Computed values

ligand stripping of Al(CH₃CH(CH₂)CH₃)2* to the mono-ligated Al(CH₃CH(CH₂)CH₃)* with CH₃CH(CH₂)CH₃* left adsorbed on Al-terminated NiAl(100)
functional: r²SCAN+rVV10//rev-vdW-DF2
remark: the same calculation in rev-vdW-DF2 missed its lab check; the saddle has no imaginary mode on a rigid slab; the barrier may be too low, as DFT didn't follow the whole path
activation barrier from the adsorbed reactant: 0.22 eV

reaction Ru(cymene)(tmm)* → Ru(cyclo[C(CH(CH3)2)CHCHC(CH2)CHCH])(tmm)* + H* on Ru(0001) precovered with 7.5 O per nm², 1.59 nm² cell, cymene: p-cymene, tmm: trimethylenemethane
functional: optB88-vdW//rev-vdW-DF2
remark: the same calculation in rev-vdW-DF2 missed its lab check on clean surfaces' barriers; the barrier may be too high, as the path starts above the reactants' lowest state
activation barrier from the adsorbed reactant: 0.92 eV
energy of the transition state less that on the clean surface, both relative to the gas: 0.51 eV

reaction Rh(EtCp)(chd)* → Rh(cyclo[C(CHCH3)CHCHCHCH])(chd)* + H* on Rh(111) precovered with 1.3 (EtCp) per nm², 1.57 nm² cell, chd: 1,3-cyclohexadiene
functional: optB88-vdW//rev-vdW-DF2
remark: the same calculation in rev-vdW-DF2 missed its lab check on clean surfaces' barriers
activation barrier from the adsorbed reactant: 0.53 eV
energy of the transition state less that on the clean surface, both relative to the gas: 0.27 eV

the reaction CO2* → CO* + O* on Ni/Si-terminated NiSi(111) precovered with 8.6 CO per nm², 1.16 nm² cell
functional: rev-vdW-DF2
remark: this method missed its lab check on clean surfaces' barriers; the layer rearranges into a higher form than its reference, and a lower one may exist
activation barrier from the adsorbed reactant: 0.38 eV

bond-breaking step that turns adsorbed COH into adsorbed CO plus hydrogen adatom on Hf/N-terminated HfN(100)
functional: RPBE//rev-vdW-DF2
activation barrier from the adsorbed reactant: 0.88 eV

bond-breaking step that turns adsorbed PF₃ into adsorbed PF₂ plus fluorine adatom on Co/Si-terminated CoSi₂(110)
functional: optB88-vdW//rev-vdW-DF2
remark: the same calculation in rev-vdW-DF2 missed its lab check
activation barrier from the adsorbed reactant: 0.89 eV
energy of the transition state relative to the gas-phase reactant: -0.58 eV

bond-breaking step CH₃N(CH₂)CH₂* → CH₃NCH₂* + CH₂* on the Al/Cu-terminated (101) slab of θ-CuAl₂
functional: rev-vdW-DF2
remark: this method missed its lab check
activation barrier from the adsorbed reactant: 1.15 eV

the reaction Al(CH3)3* → Al(CH3)2* + CH3* on Mo(110) precovered with 8.0 Cl per nm², 1.12 nm² cell
functional: RPBE//rev-vdW-DF2
remark: the saddle has no imaginary mode on a rigid slab; the layer rearranges into a higher form than its reference, and a lower one may exist; the reactant is unbound in this method, so this means little
activation barrier from the adsorbed reactant: 1.78 eV